{"compound": "wolframite-type NiMoO4", "space_group": "P2/c", "system": "Ni 2p3/2 core level", "method": "r2SCAN+U", "EB measured from E_VBM [eV]": 856.14}
{"compound": "sillenite-type Bi12TiO20", "system": "Bi 4f core level, reference: bismuth, in space group 166", "method": "r2SCAN meta-GGA", "EB measured from E_VBM [eV]": 157.09, "BE shift [eV]": 0.09, "initial-state core-level shift [eV]": -1.12, "screening contribution to the core-level shift [eV]": 1.20}